We ran LDA on the Co-Ni-Al compound CoNiAl2 in P4/mmm (at 16 GPa) (remark: without LO-TO splitting) and found that its maximum zone-center phonon frequency (no LO-TO splitting) is 445 cm-1.